Computed values

crystal	space group	case	functional	vacuum work function [eV]
HfNbAlC	P-3m1, No. 164	(10-10) facet, 11.1 Å thick film	DFT-r2SCAN	3.9
IrRh5	-	(100) slab, ~13 Å thick ({111} of the parent cubic lattice), outermost Rh replaced by Cu	DFT-PBEsol	5.0
TiTaC	Imma, No. 74	(110) facet, 6.5 Å thick film	DFT-PBE	3.9
SrAlGe	P-6m2	(11-20) surface, 4.3 Å film	DFT-PBE	3.4